## ZnRu3Ba2P4 in No. 129
r2SCAN+rVV10 results
enthalpy of formation: -1.0 eV/atom

## cation-first MgZnCd2Se4-on-GaInAs2 heterojunction at a strain of +0.9%
HSE06 with PBE spin-orbit shift and PBE potential alignment results
remark: positive if it keeps its carrier in the second material
ΔEv: 1.52 eV

## InTi2B2 in No. 187
DFT-r2SCAN results
enthalpy of formation: -0.8 eV/atom

## YH (112) in No. 131
r2SCAN+rVV10 results
specific surface energy: 1.3 J/m2

## IrLaSi in No. 198
DFT-r2SCAN results
enthalpy of formation: -1.1 eV/atom

## CuGaSe2 containing 10^19 Mg atoms/cm³, grown at 400 °C, anion richness 1 (0 = anion-poor, 1 = anion-rich) and copper share 0.1
VASP (PBEsol with hybrid band edges) results
remark: a lower limit
log₁₀(solubility/cm⁻³): 21.50

## spinel WNa2O4
DFT-r2SCAN results
EST (electron): 1.10 eV
self-trapped electron level depth: 2.43 eV
W-centered electron polaron level depth: 2.43 eV

## SiGe alloy (Ge fraction: 5%, dopant: Ga, doping level: 10^18.5/cm³, growth temperature: 700 °C)
VASP (PBEsol) results
remark: in holes, at the solubility limit
common logarithm of the doping limit per cubic centimetre: 19.52

## NbNaO2 in No. 194
DFT-r2SCAN results
theoretical band gap: 1.7 eV

## NbN on nitride planes Al·Al·Al·Al·Ga·Al·Al·Ga·Al·Al·Ga·Al on GaN at −0.3% strain, In in channel plane 2
Our DFT code (PBE) results
remark: planes in order from the GaN
2DEG sheet density: 18.1 10¹²/cm²
barrier height (mean): 1.40 eV
minimum rumpling of a nitride plane: 0.57 Å
electron gas depth: 3.83 Å
energy difference between subbands: 0.843 eV

## ZnTe doped to 10^20.7 cm⁻³ with silver, grown at 1000 °C in 10^−1 bar of hydrogen with the anion chemical potential a fraction 1 of the way from the anion-poor to the anion-rich limit, and subsequently annealed at 500 °C
HSE (33% exact exchange) with Kumagai-Oba correction results
thermal ionisation energy of the acceptor: 0.0865 eV

## V6PbS8 in No. 1
DFT-r2SCAN results
enthalpy of formation: -1.2 eV/atom